Computed values

Q: What does HSE give for a (100) slab of RuB2 (ruthenium diboride) (around 10 angstroms thick, outermost ruthenium swapped out for cobalt)?
A: The vacuum work function is 5.08 eV.

Q: What does r²SCAN give for L12 TaRh3(111) (13.3 Å thick film)?
A: The vacuum work function is 4.95 eV.

Task: estimate the LDA result for tetragonal Ca4La2As3O2(101) (space group I4/mmm) (4.4 Å thick film).
Answer: vacuum work function 2.10 eV

Task: estimate the HSE result for tetragonal Ta5Mn4Fe(110) (space group P4/mmm) (8.6 Å thick film).
Answer: vacuum work function 4.73 eV

Task: estimate the GGA-PBEsol result for tetragonal Mo5Al3(001) (space group I4/mcm) (8.8 Å thick film).
Answer: vacuum work function 4.43 eV

Q: What does SOGGA give for cubic YbPt3(111) (space group Pm-3m) (9.3 Å thick film)?
A: The vacuum work function is 4.24 eV.

Q: What does HISS give for trigonal Ta2Nb2CN(11-20) (space group P3m1) (7.8 Å thick film)?
A: The vacuum work function is 3.34 eV.

Task: estimate the PBEsol+SOC result for the (11-20) surface of IrCo (space group P-6m2) (5.3 Å film).
Answer: vacuum work function 4.99 eV